Computed values

Within r²SCAN, LiAl5P4Te2 (space group Pmc21, #26) is found to have an E_form of -0.74 eV/atom. Within r²SCAN, Ba2FeF6 (space group I4/mmm, #139) is found to have a crystallographic density D_x of 5.37 g/cm3 and a cohesion energy of 5.14 eV/atom.